First-principles data

HSE06+BSE run on B5H9 [I4mm] finished: median energy of the optical transitions = 9.015 eV
r²SCAN run on Zn2LuSbO6 [C2/m] finished: median energy of the optical transitions = 9.344 eV
PBEsol run on Hg3Zn2S5 [I-4m2], on the lattice of Cd3Zn2S5 finished: median energy of the optical transitions = 4.247 eV
mBJ run on InAl2As3 [Cm], Cm order finished: median energy of the optical transitions = 4.659 eV
Hartree-Fock run on ordered Cd0.5Zn0.5S0.5Se0.5 [P63mc], on the lattice of MgZnSSe finished: median energy of the optical transitions = 13.78 eV
r²SCAN run on ordered In0.1Ga0.1Al0.8As0.4Sb0.6 [Pm] finished: median energy of the optical transitions = 4.113 eV
HSE06+BSE run on BaTeF6 [C2] finished: median energy of the optical transitions = 9.303 eV
HSE06+BSE run on FrRbK2Cl4 [P2/m], on the lattice of CsRbK2Cl4 finished: median energy of the optical transitions = 8.935 eV
PBEsol run on CaSbO3 [R-3], on the lattice of CaBiO3 finished: median energy of the optical transitions = 5.050 eV
PBEsol run on Ba3Lu2S6 [I4/mmm] finished: median energy of the optical transitions = 5.535 eV
HSE06+BSE run on PbSnO3 [R3c] finished: median energy of the optical transitions = 6.136 eV
r²SCAN run on Ca2CdO2I2 [C2/m] finished: median energy of the optical transitions = 6.904 eV
PBEsol run on tetragonal YNbO4 [I41/a] finished: median energy of the optical transitions = 7.882 eV
mBJ run on Sr4Zr3O10 [I4/mmm] finished: median energy of the optical transitions = 9.301 eV
LDA run on ScSnIO6 [P312] finished: median energy of the optical transitions = 5.270 eV
HSE06+BSE run on AgAuBr4 [C2/m] finished: median energy of the optical transitions = 1.634 eV